Calculated properties

Q: What does TASK give for AgGaSiSe4 [I-4]?
A: The harmonic mean of the directional hole effective masses is 1.611 m_e.

Task: estimate the r²SCAN result for CuAuIn [Imma].
Answer: electronic density of states near the Fermi level (within about 0.2 eV) 0.252 states/eV per atom